Simulation summary

Crystal, Symmetry, Case, Method, Result
Al4Ag, No. 166, uniaxial strain ε = -3.6% along [1-100], EAM (force field), strain energy 6.478 meV per atom; stress along the uniaxial loading direction (positive for tension) -3.520 GPa
Cd3Zn5S4Se4, P3m1, -, hybrid DFT (HSE06), calculated energy gap 1.79 eV
RuSrTeO6, No. 149, -, r2SCAN0, volume 13.9 Å³ per atom
Al6Cu3Pt, No. 156, -, DFT-PBEsol, volume 15.0 Å³ per atom